Crystal  Case  Functional  Remark  Result
α-cristobalite SiO₂(101) terminated by 4.9 non-geminal single silanol groups per nm²  reaction O-GaMe2* + O3 → O-GaMe(CH2-OOOH)* (oxidant's insertion; following O-H* + GaMe3 → O-GaMe2* + CH4; the grafted Ga is bonded to one O and one OH of the surface), 1.63 nm² slab cell  ωB97M-V//r²SCAN+rVV10  not checked against measurements; an electron probably moves on adsorption; the surface has already gained unpaired spins  adsorption energy before reaction (negative if bound) -0.21 eV
otherwise hydrogen-covered silicon (001)-(2×1) surface with SB steps in the rebonded configuration  reaction PH3(g) → PH2* + H* (dissociative adsorption) at the two atoms of the upper terrace's last dimer (bare Si and bare Si), 4.73 nm² slab cell  r²SCAN+rVV10  not checked against measurements  adsorption energy before reaction (negative if bound) -0.92 eV; reaction energy (from the separated reactants to the product) -2.35 eV
otherwise hydrogen-covered silicon (001)-(2×1) surface  reaction GeCl4(g) → GeCl3* + Cl* (dissociative adsorption) at neighbouring atoms of two dimers in one row (bare Ge and bare Ge), 2.36 nm² slab cell  HSE06-D3(BJ)//r²SCAN+rVV10  not checked against measurements  adsorption energy before reaction (negative if bound) -0.52 eV; reaction energy (from the separated reactants to the product) -2.95 eV